Simulation summary

We ran PBEsol on Hf3In [No. 194] and found that its E_form is -0.2 eV atom⁻¹.